First-principles data

Crystal & Space group & Case & Method & Remark & Result \\
\hline
ordered TiGe$_{0.5}$Si$_{1.5}$ & C2 & substitutional arsenic on the silicon site (AsSi) (next to 5 Si and 5 Ti), doped with 8.33% arsenic & PBE & - & density of electronic states g(E) within roughly 0.4 eV on either side of the Fermi level 0.341 states/eV per atom \\
InGaAlAs$_{3}$ & Pm & neutral antisite aluminum on the gallium sublattice (AlGa) (site 1 of 2), 24-atom simulation cell & PBE+D4 & - & theoretical maximum gap around the Fermi energy 0.563 eV; theoretical energy gap between occupied and unoccupied states 0.563 eV \\
In4Al3GaO12 & R3 & - & PBE & - & isotropic shear modulus μ (Hill approximation) 86.42 GPa; Hill-averaged Young's modulus 220.9 GPa; frequency of the highest optical mode at Γ in the computed cell 652.8 cm-1; ν$_{VRH}$ 0.278; longitudinal wave velocity of the polycrystalline aggregate 6.746 km s⁻¹; transverse wave speed c$_{T}$ in a polycrystalline solid 3.740 km s⁻¹ \\
SnGeSSe & Pmc21 & (110) surface, 11.7 Å film & PBEsol & - & surface energy γ 0.28 J m-2 \\
AgInI$_{4}$ & P2/m & two-dimensional (2D) nanosheet, 1 ML & r²SCAN+rVV10 & - & valence band maximum below the vacuum level 5.82 eV \\
Hf$_{2}$TiCN$_{2}$ & I4/mmm & (001) surface, 6.9 Å thick & LDA & doubtful: it includes the strain energy of another functional's geometry & surface energy γ 1.48 J m-2 \\
hexagonal close-packed Zn & - & - & PBEsol & - & density of electronic states g(E) within roughly 0.4 eV on either side of the Fermi level 0.184 states/eV per atom \\
rock salt MgSe & - & neutral missing magnesium atom (VMg), 54-atom supercell, Se-rich conditions & LDA & doubtful: it includes the strain energy of another functional's geometry & defect formation enthalpy ΔH$_{f}$ 1.80 eV \\
HgTeWO$_{6}$ & P$\bar{4}$2$_{1}$m & substitutional vanadium on the tellurium site, site fraction 1/4 & PBE & - & avg. dopant–NN distance (4 neighbors) 1.835 Å; relative change in volume per atom 4.293 % \\
AgInAsI & R3m & (11$\bar{2}$0) surface, 8.6 Å thick & HSE06 & - & valence band maximum below the vacuum level 5.79 eV \\
InSbSe3 & - & neutral Sb-on-Se antisite (next to 3 In and 3 Sb) in a sheet, 35-atom cell & r2SCAN & - & thickness excluding van der Waals radii 6.926 Å; average displacement of first-nearest-neighbor atoms away from the defect site 0.072 Å; largest atomic shift in the host crystal 0.334 Å \\
InGa3Al2P2As4 & Pm & - & PBEsol & - & theoretical electronic band gap 0.86 eV \\
LuInO3 & R-3 & (0001) surface, 9.8 Å film & r2SCAN & - & surface energy γ 1.78 J m-2 \\
ordered Si$_{0.25}$Ge$_{0.75}$O$_{2}$ & P3m1 & - & LDA & - & volume per atom 19.9 Å^3/atom \\
KCaCO3F & - & (11-20) film, about 8 Å thick & PBE & - & valence band maximum below the vacuum level 5.66 eV \\
SnSSe & P21/m & - & r²SCAN+D3(BJ) & - & theoretical direct gap E$_{g}$,dir 1.301 eV \\